Simulation summary

We ran PBEsol on HSE06 geometries on an Y_Al center in α-alumina (space group No. 167) (charge +1, spin 1/2, about C1 symmetry, nucleus: Al with 6 O at 1.84 to 1.98 Å, 1.88 Å from the atom with the most spin) (remark: the isotropic part lacks core polarization) and found that its isotropic ²⁷Al hyperfine coupling a is -12.4 MHz and its axial ²⁷Al hyperfine coupling b (A∥ = a + 2b) is 0.52 MHz. We ran r²SCAN on HSE06 geometries on C on Al's site in wurtzite AlN (space group P63mc) (charge 0, spin 1/2, about Cs symmetry, nucleus: Al with 4 N at 1.87 to 2.00 Å, 3.08 Å from the atom with the most spin, mean of 2 alike) (remark: the isotropic part lacks core polarization) and found that its isotropic ²⁷Al hyperfine coupling a is 21.3 MHz and its axial ²⁷Al hyperfine coupling b (A∥ = a + 2b) is 1.71 MHz.